Computed values

wurtzite gallium mononitride (P63mc, no. 186), point defect Nb_Ga, charge +1, spin 1/2, about C1 symmetry, nucleus: Ga with 4 N at 1.94 to 1.97 Å, 3.29 Å from the atom with the most spin
functional: hybrid DFT (HSE06)
remark: the isotropic part lacks core polarization
isotropic hf interaction constant a of ⁶⁹Ga: 79.7 MHz
anisotropic part (A∥ − a_iso)/2 of the ⁶⁹Ga hyperfine interaction: 4.32 MHz